First-principles data

At the LDA level, the (100) surface of Ti2VSi2Ge (Cmmm) (10.6 Å film) shows a work function φ of 4.26 eV.
At the GGA-PBEsol level, the (110) surface of Ti5CN4 (I4/mmm) (4.2 Å film) shows a work function φ of 2.85 eV.
At the GGA-PBEsol level, a (100) slab of Fe$_7$Co (I4/mmm, No. 139) (film thickness 7.9 Å) shows a work function φ of 4.95 eV.
At the r²SCAN level, a (11$\bar{2}$0) slab of Sc$_3$Sb$_2$S (P$\bar{3}$m1, No. 164) (film thickness 5.9 Å) shows a work function φ of 3.97 eV.